gaseous Mn(EtCp)(OH), name: (ethylcyclopentadienyl)(hydroxo)manganese | ωB97M-V without VV10//ωB97X-D3(BJ) (remark: not checked against measurements) | mean static electronic polarisability: 16.1 Å³